Simulation summary

Formula & System & Method & Remark & E$_{B}$(Hf 4f7/2) (adsorbate-free surface E$_{vac}$ = 0, calibrated to one experimental line) [eV] \\
\hline
amorphous HfO2 with 6.7 F per nm² & surface Hf atom (bonded to 3 O and 4 F, and to N of the adsorbate; 2.7 Å below the adsorbate-free surface's top heavy atom) beside intact adsorbed N2, coverage 0.84 per nm² & HSE06 ΔSCF on r²SCAN+rVV10 geometries & its lab check passed, but had no case like this; one small patch, and a learned potential made the glass; the surface is metastable, as it has a lower form; its calibration, in a metal, may not carry over; less sure for a transition metal in a compound & 22.87 \\